Compound & Symmetry & Case & Method & Remark & Result \\
\hline
decomposition of surface-bound CH$_3$CH(CH$_3$)OH to surface-bound CH$_3$CH(CH$_2$)OH and H on Mo(110) with 2.9 coadsorbed (CH$_3$)$_3$CN per nm² & - & periodic surface cell of 1.75 square nanometres & harmonic transition-state theory on RPBE//rev-vdW-DF2 & may be too fast, as any rise to the separated fragments isn't counted; the reactant is unbound in this method, so this means little & log10 of the rate constant of the forward reaction in s⁻¹ at 200 °C 1.3; log10 of the rate constant of the forward reaction in s⁻¹ at 300 °C 3.1; log10 of the rate constant of the forward reaction in s⁻¹ at 400 °C 4.4 \\
a free-standing (112) film of 8 cation layers cut from tetragonal (P42/nmc) Hf0.5Zr0.5O2 & - & indexed on a 3.6 × 3.6 × 5.2 Å cell, Hf and Zr in alternate planes, with 1 × (O replaced by 2 Cl) on each face per 37 Å² cell & one-shot HSE06 on r²SCAN+rVV10 orbitals and geometries & not checked against measurements; it may have no barrier to the lower form; only metastable & surface energy σ (mean of both faces, relative to the crystal and free HCl and H2O at 0 K) 0.42 J/m²; energy with respect to the bulk monoclinic (P21/c) phase and isolated HCl and H$_2$O molecules at 0 K 245.9 meV per cation \\
($\bar{1}$11)-oriented monoclinic ZrO$_2$ after surface hydroxylation (4.5 × 10¹⁴ OH/cm² in bridging sites) & - & C atom (bonded to 3 H and N; C-N 1.42 Å) of intact adsorbed Ta(NMe2)5, adsorbed at a surface density of 0.75 × 10¹⁴ per cm² & r²SCAN ΔSCF on r²SCAN+rVV10 geometries & not checked against measurements; at best metastable, as a reacted form is lower; a bond of the surface opens & ΔE$_b$ C 1s relative to C bonded to 3 H and N in PDMAT vapor -0.88 eV; initial-state part of the C 1s shift (relative to C bonded to 3 H and N in gaseous Ta(NMe2)5) 0.42 eV; final-state (screening) part of the C 1s shift (relative to C bonded to 3 H and N in gaseous Ta(NMe2)5) -1.30 eV \\
Zr$_2$Al$_2$O$_7$ in the amorphous state & - & one Ne atom & r²SCAN+rVV10 & not checked against measurements; a learned potential made the glass; in some cells counted from a lower form of the glass & median permeation barrier over 5 cells (highest point on the lowest-barrier path through the glass, relative to the free gas) 2.84 eV; ZPE-corrected E$_a$ for permeation (energy maximum on the lowest-barrier route through the amorphous solid, relative to the free gaseous permeant, median of 5 cells) 2.89 eV; median of E$_{TS}$ − E$_{min}$ for diffusion over 5 cells (TS: highest point of the easiest path through the glass, min: lowest-energy site) 2.48 eV; ZPVE-corrected diffusion energy barrier (top of the easiest percolation path through the glass, lowest-energy site taken as zero, median over 5 cells) 2.49 eV \\
non-crystalline In–Ga–Zn oxide with [In]:[Ga]:[Zn] = 10:1:1 & - & O atom (bonded to 3 In; 3.49 Å from the defect) at an O vacancy (charge 0; the missing O was bonded to 4 In; nearest metals In at 1.5 Å, In at 1.9 Å, In at 2.4 Å, In at 2.6 Å and In at 3.7 Å) & r²SCAN & such values missed their lab check; a learned potential made the glass; includes a lasting rearrangement of the glass & nuclear quadrupole coupling constant C_Q of ¹⁷O 5.27 MHz; η$_Q$ 0.44 \\
alpha-Al2O3 & R-3c & F on O's site next to Y on Al's site, charge +1 & r²SCAN & such values missed their lab check & initial-state ΔBE(O 1s) vs. defect-free crystal (single atom at r = 2.1 Å from defect center) 0.25 eV; initial-state O 1s core-level binding-energy shift relative to the perfect crystal (single atom 2.2 Å from the defect center, lower value of the 2 inequivalent sites at that distance) 0.15 eV; mean O 1s BE shift vs. defect-free bulk in the initial-state approximation (2 atoms 2.2 Å from the defect centre, higher-valued of 2 groups at this distance) 0.32 eV; initial-state ΔBE(O 1s) vs. defect-free crystal (single atom at r = 2.7 Å from defect center) 0.58 eV; initial-state ΔBE(O 1s) vs. defect-free crystal (single atom at r = 3.1 Å from defect center) 0.13 eV; initial-state O 1s core-level binding-energy shift relative to the perfect crystal (single atom 3.3 Å from the defect center, lower value of the 2 inequivalent sites at that distance) 0.41 eV \\
non-crystalline In–Ga–Zn oxide with [In]:[Ga]:[Zn] = 1:1:2 & - & Zn atom (neighbours O at 1.92, 1.96, 2.06 and 2.09 Å; nearest metal Zn at 2.95 Å; 2.49 Å from the defect) at interstitial H (charge +1; as a hydroxyl; nearest metals Zn at 2.4 Å, Zn at 2.4 Å, Zn at 2.5 Å, In at 2.7 Å and Zn at 2.8 Å) & r²SCAN ΔSCF & not checked against measurements; a learned potential made the glass; includes a lasting rearrangement of the glass; without the cell's charged background, about 0.2 eV higher per unit of positive charge & Zn 2p binding energy relative to the average for zinc in the defect-free film 0.09 eV \\
O3 adsorbed on Ir(211) precovered with 9.1 O per nm² & - & 1.09 nm² cell & RPBE//rev-vdW-DF2 & the same calculation in rev-vdW-DF2 missed its lab check on clean surfaces; the layer rearranges into a higher form than its reference, and a lower one may exist; an adsorbed state may be short-lived; it may split as it lands; the layer has a lower arrangement that the search missed; the search may have missed a lower arrangement of the layer & adsorption energy (negative values indicate binding) -0.03 eV \\